Computed values

Ba2Bi3 in Immm | DFT-HSE06 | ΔHf -0.89 eV per atom
K2Li2HfSe4 in C2/m | DFT-PBEsol (remark: doubtful) | static dielectric constant κ 24.5
Co3Ga2Ge in Cmmm | PBEsol+DMFT | max. long-lived d moment (PM state) 0.326 μB | instantaneous d-shell moment (maximum over sites) 1.379 μB | quasiparticle mass enhancement 1.619
ZnScGaSeS2Te in P1 | DFT-r2SCAN | harmonic mean of the directional hole effective masses 1.002 m₀ | highest Γ-point phonon frequency of the simulation cell 349.8 cm-1 | ZnScGaSe3Te–ZnScGaS3Te mixing energy (P1 endmembers as reference) -1.016 meV per atom
Sr4SSe3 in P4/mmm | MS-PBEl | harmonic mean of the directional hole effective masses 0.522 m₀
CaHfO3 (calcium hafnate) in R3c | DFT-HSE06 | lowest optical-branch frequency at the BZ center (negative for an imaginary mode) 160.0 cm-1
KAuO in I4/mmm | HISS | computed min. direct gap 3.490 eV | harmonic mean of the directional hole effective masses 1.942 m₀ | GH 15.60 GPa | Hill-averaged Young's modulus 40.65 GPa | second-order elastic constant C11 66.47 GPa | second-order elastic constant C12 28.07 GPa
TiVSn2O8 in Immm | mBEEF (remark: doubtful) | conduction-band effective mass 4.39 m₀
Cd4MgTe5 in R3m | DFT-r2SCAN | harmonic mean of the directional hole effective masses 0.272 m₀
BaTiP2S8 in P-3, (0001) biaxial strain, ε = +4.5% | PET-OMat-S+D3(BJ) (machine-learned potential) | strain energy 21.66 meV per atom | average in-plane stress (σxx + σyy)/2 (tensile > 0) 3.321 GPa
Rb2HgGeSe4 in I-42m, (100) biaxial strain, ε = -1% | PBEsol+D3(BJ) | computed Eg 1.25 eV
As2OSeS in P1 | DFT (LDA) (remark: doubtful: it relaxed to a cell whose proportions differ from the given one's by over 8%) | computed min. direct gap 0.591 eV
L12 TiPd3 in Pm-3m | SevenNet-l3i5 (machine-learned potential) | lowest optical-branch frequency at the BZ center (negative for an imaginary mode) 48.82 cm-1
MgSn2HgTe4 in P2/m | DFT (LDA) (remark: doubtful: it includes the strain energy of another functional's geometry) | ΔHf -0.35 eV per atom
SrCoO6I in P312 | DD-RSH-CAM | computed min. direct gap 7.175 eV
Ni6Te3Se in R3 | MACE-MPA-0 (machine-learned potential) | lowest optical-branch frequency at the BZ center (negative for an imaginary mode) 85.88 cm-1
CuS in P63mc, -1.2% biaxial strain in the (0001) plane | OFR2 | N(E) within ~0.4 eV of EF 0.778 states/eV per atom
Zr2CO in R-3m | DFT (LDA) | lowest optical-branch frequency at the BZ center (negative for an imaginary mode) 186.6 cm-1
Ta2GaC MAX phase in P63/mmc, +1.2% uniaxial strain along [1-100] | DFT-HSE06 | cell volume per atom 14.2 A^3/atom
MgCd2Te3 in Cmc21 | DFT-HSE06 | mass per unit volume 5.023 g cm⁻³ | average nearest-neighbor distance 2.811 angstrom | lattice constant a 13.84 angstrom | cell parameter along the b axis 7.990 angstrom | cell length c 7.556 angstrom | mean bond length between the Cd site and its 4 nearest neighbours 2.843 angstrom
Zn7Se4S2Te in Cm, shear strain of +5.4% between the [001] and [010] directions | HSE12s | computed min. direct gap 1.947 eV
Ca6Mg3AgAu2 in Cmmm | DFT-HSE06 | ΔHf -0.32 eV per atom
LaHfGe in P4/nmm | DFT-HSE06 | N(E) within ~0.2 eV of EF 0.944 states/eV per atom
Sr3NF3 in P21/m, on the lattice of Ba3NF3 | PET-MAD-S 1.6 (machine-learned potential) (remark: without LO-TO splitting) | maximum zone-center phonon frequency (no LO-TO splitting) 385 cm-1